DFT results

A two-dimensional (2D) nanosheet of ordered W0.5Mo0.5S2 (uniaxial Δa/a_0 = +1.5%, with a the shortest lattice vector) was studied in DFT-HSE06, where its IP equals 6.3 eV. Within DFT-PBEsol, a two-dimensional (2D) nanosheet of ordered WS1.5Se0.5 is found to have an IP of 5.6 eV. Within DFT-PBEsol, a two-dimensional (2D) nanosheet of PtSe2 (+1.5% in-plane biaxial strain) is found to have an IP of 5.7 eV. Within HSE03, a two-dimensional (2D) nanosheet of HfO2 is found to have an IP of 8.9 eV. A sheet of Bi4Te3Se3 (+2.25% biaxial strain in its plane) was studied in RPBE, where its IP equals 5.4 eV. Within DFT-PBE, a sheet of AlGa2Sb3Se9 (remark: doubtful) is found to have an IP of 5.6 eV. A two-dimensional (2D) nanosheet of ordered HfS0.5Se1.5 was studied in DFT (LDA), where its IP equals 5.7 eV. A two-dimensional (2D) nanosheet of SnTiZrSe6 (+1.2% in-plane biaxial strain) was studied in DFT-r2SCAN, where its IP equals 6.1 eV. Within DFT-r2SCAN, a sheet of WS2 is found to have an IP of 5.9 eV. Within DFT (LDA), a two-dimensional (2D) nanosheet of TiHfAs2Br2 (remark: doubtful) is found to have an IP of 5.4 eV. Within rev-vdW-DF2, a two-dimensional (2D) nanosheet of PdPtS4 is found to have an IP of 6.2 eV. Within revTPSS, a two-dimensional (2D) nanosheet of GaTe (+2.4% in-plane biaxial strain) is found to have an IP of 5.3 eV. A two-dimensional (2D) nanosheet of Bi4SSe2Te3 was studied in DFT-PBE (remark: doubtful), where its IP equals 5.7 eV. Within DFT (LDA), a sheet of GeSnSe4 (+2.4% biaxial strain in its plane) is found to have an IP of 6.1 eV. A two-dimensional (2D) nanosheet of GeSe was studied in HSE03, where its IP equals 4.4 eV. Within PW91, a two-dimensional (2D) nanosheet of GeBi2Te4 is found to have an IP of 5.0 eV.